amorphous multicomponent oxide with In, Ga and Zn cations in a mole ratio of 1:1:2, In atom (neighbours O at 2.07, 2.14, 2.18, 2.22, 2.31 and 2.32 Å; nearest metal Zn at 2.99 Å; 4.77 Å from the defect) at an O vacancy holding one H (charge 0; as H on metal; the missing O was bonded to 2 In and 2 Zn; nearest metals In at 1.9 Å, Zn at 2.0 Å, Zn at 2.2 Å, In at 2.7 Å and Zn at 3.5 Å) by HSE06 on r²SCAN geometries (remark: a learned potential made the glass; this form is never the stable one in HSE06) -> s-orbital spin population in the atom's PAW sphere 0.002 electrons, p component of the local spin magnetization in the PAW sphere 0.000 electrons, d-projected spin population within the atomic PAW sphere 0.000 electrons
amorphous InGaZnO4, Ga atom (neighbours O at 1.81, 1.84, 1.85 and 1.89 Å; nearest metal Ga at 2.92 Å; 4.47 Å from the defect) at an O vacancy (charge +1; the missing O was bonded to 1 Ga and 2 Zn; nearest metals Zn at 1.8 Å, Ga at 1.8 Å, Zn at 2.3 Å, Zn at 2.6 Å and Zn at 3.2 Å) by LAK on r²SCAN geometries (remark: a learned potential made the glass; it may ionize in a larger cell; this form is never the stable one in HSE06) -> s-orbital spin population in the atom's PAW sphere 0.005 electrons, p component of the local spin magnetization in the PAW sphere 0.004 electrons, d-projected spin population within the atomic PAW sphere 0.001 electrons
indium gallium oxide (amorphous, 1 In per 2 Ga), In atom (neighbours O at 2.09, 2.09 and 2.28 Å; nearest metal Ga at 3.04 Å; 2.22 Å from the defect) with the most spin in its sphere at an O vacancy holding one H (charge 0; as H on metal; the missing O was bonded to 2 In and 1 Ga; nearest metals Ga at 1.8 Å, In at 2.2 Å, In at 2.3 Å, Ga at 3.0 Å and Ga at 3.4 Å) by HSE06 on r²SCAN geometries (remark: a learned potential made the glass; this form is never the stable one in HSE06) -> s-orbital spin population in the atom's PAW sphere 0.270 electrons, p component of the local spin magnetization in the PAW sphere 0.095 electrons, d-projected spin population within the atomic PAW sphere 0.002 electrons
amorphous Ga2O3, O atom (neighbours Ga at 1.87 Å (which has 4 O), Ga at 1.88 Å (5 O), Ga at 2.02 Å (5 O); 2.95 Å from the defect) at an O vacancy holding one H (charge 0; as H on metal; the missing O was bonded to 3 Ga; nearest metals Ga at 1.9 Å, Ga at 2.0 Å, Ga at 3.0 Å, Ga at 3.0 Å and Ga at 3.0 Å) by r2SCAN meta-GGA (remark: a learned potential made the glass; this form is never the stable one in HSE06) -> s-orbital spin population in the atom's PAW sphere 0.006 electrons, p component of the local spin magnetization in the PAW sphere 0.057 electrons
amorphous multicomponent oxide with In, Ga and Zn cations in a mole ratio of 10:1:1, Ga atom (neighbours O at 1.81, 1.85, 1.85 and 1.92 Å; nearest metal Zn at 2.75 Å; 3.08 Å from the defect) at interstitial H (charge 0; as H on metal; nearest metals Zn at 1.8 Å, In at 2.4 Å, Ga at 2.7 Å, In at 3.0 Å and Ga at 3.1 Å) by r2SCAN meta-GGA (remark: a learned potential made the glass; this form is never the stable one in HSE06) -> s-orbital spin population in the atom's PAW sphere -0.002 electrons, p component of the local spin magnetization in the PAW sphere -0.002 electrons, d-projected spin population within the atomic PAW sphere 0.001 electrons
gallium zinc oxide (amorphous, 1 Ga per 1 Zn), Ga atom (neighbours O at 1.78, 1.84 and 1.88 Å; nearest metal Ga at 2.61 Å; 2.3 Å from the defect) at an O vacancy holding one H (charge 0; as H on metal; the missing O was bonded to 3 Ga; nearest metals Ga at 1.8 Å, Ga at 1.9 Å, Ga at 2.3 Å, Zn at 3.1 Å and Zn at 3.2 Å) by r2SCAN meta-GGA (remark: a learned potential made the glass; this form is never the stable one in HSE06) -> s-orbital spin population in the atom's PAW sphere 0.036 electrons, p component of the local spin magnetization in the PAW sphere 0.069 electrons, d-projected spin population within the atomic PAW sphere 0.021 electrons